Calculated properties

r²SCAN, initial state alone predicts that V2CAs in P63/mmc (element: V) has a site-averaged V 2p3/2 BE (initial-state approximation) of 513.25 eV and a span of 2p3/2 core-level energies over all vanadium sites without final-state effects of 0.00 eV.